Computed values

According to r2SCAN+rVV10, a single Cr adatom on clean TaC(100) has a shortest adatom–C bond length at the saddle point of the hop with the lowest activation energy of 2.47 Å, a height above the topmost atom of the clean surface at the saddle point of the lowest-barrier hop of 1.99 Å, a q_Bader at the saddle point of the easiest hop of 0.36 e and an absolute value of the Hirshfeld-projected spin moment on the adatom, easiest-hop TS of 4.56 μB.
According to r2SCAN+rVV10, a single Bi adatom on bare TiC(100) has a closest C separation at the energetically most favourable adsorption site of 2.46 Å, a zad − z_top(clean) at the lowest-energy site of 2.07 Å, a Bader charge at the most stable site of 0.26 e and an abs(μ_spin) on the adatom (Hirshfeld, lowest site) of 0.00 μB.